Compound, Symmetry, Case, Theory, Result
Y₃InO₆, #206, -, r2SCAN+rVV10, density 5.50 g/cc; energy relative to the most stable decomposition products 31 meV atom⁻¹; cohesive energy 6.65 eV per atom
Pd₂BiPo, #187, -, r2SCAN+rVV10, density 11.51 g/cc; energy relative to the most stable decomposition products -12 meV atom⁻¹; cohesive energy 3.78 eV per atom; density of states at the Fermi level 0.45 per eV per atom
La₈Hf₁₅Ir₁₆Cu, #115, -, PBEsol, density 13.30 g/cc; energy relative to the most stable decomposition products 33 meV atom⁻¹; density of states at the Fermi level 0.88 per eV per atom
Lu24Cu23BO72, P-1, -, r2SCAN+U, density 8.68 g/cc; energy relative to the most stable decomposition products 91 meV atom⁻¹
Hf₄NiGe₄, #62, -, PBEsol, density 11.53 g/cc; energy relative to the most stable decomposition products 72 meV atom⁻¹; density of states at the Fermi level 0.35 per eV per atom
RhSb₁₆Si₁₆Te₄₇, #1, -, r2SCAN+rVV10, density 5.55 g/cc; energy relative to the most stable decomposition products 32 meV atom⁻¹; cohesive energy 3.19 eV per atom; density of states at the Fermi level 0.11 per eV per atom
Sr₃Si₂O₇, #139, no spin, r2SCAN, density 5.39 g/cc; cohesive energy 5.92 eV per atom
CaZn3, Cmcm, -, r2SCAN, density 5.04 g/cc; cohesive energy 1.89 eV per atom; density of states at the Fermi level 0.472 per eV per atom